Calculated properties

crystal & symmetry & theory & result \\
\hline
Ba2PdSb2 & C2/m & r2SCAN+rVV10 & Fermi-level density of states g(EF) in the presence of SOC 0.52 per eV per atom \\
Ni₄Sb & #74 & r2SCAN & Fermi-level density of states g(EF) in the presence of SOC 0.94 per eV per atom \\
TiTa₅W₂ & #139 & r2SCAN & Fermi-level density of states g(EF) in the presence of SOC 1.14 per eV per atom; cohesive energy per atom with spin-orbit coupling (SOC) 7.20 eV per atom \\
MgPd₉Te₂ & #123 & r2SCAN & Fermi-level density of states g(EF) in the presence of SOC 0.66 per eV per atom \\
LaTiIr & P4/nmm & r2SCAN & Fermi-level density of states g(EF) in the presence of SOC 1.20 per eV per atom; cohesive energy per atom with spin-orbit coupling (SOC) 5.69 eV per atom \\
Pt₈Ga₂Sn & #12 & r2SCAN & Fermi-level density of states g(EF) in the presence of SOC 0.46 per eV per atom \\
TaNbNi₂B₂ & #38 & r2SCAN & Fermi-level density of states g(EF) in the presence of SOC 0.37 per eV per atom; cohesive energy per atom with spin-orbit coupling (SOC) 6.51 eV per atom \\
Rh₂IrIn₃ & #65 & r2SCAN & Fermi-level density of states g(EF) in the presence of SOC 0.54 per eV per atom \\
Nb₂VW₃Mo₆ & #71 & r2SCAN & Fermi-level density of states g(EF) in the presence of SOC 0.45 per eV per atom \\
PaPS & #139 & r2SCAN & Fermi-level density of states g(EF) in the presence of SOC 1.14 per eV per atom \\
WNi₆Al & #123 & r2SCAN & Fermi-level density of states g(EF) in the presence of SOC 0.77 per eV per atom; cohesive energy per atom with spin-orbit coupling (SOC) 5.05 eV per atom \\
Ce₂Ni₃Os & #166 & r2SCAN & Fermi-level density of states g(EF) in the presence of SOC 1.12 per eV per atom \\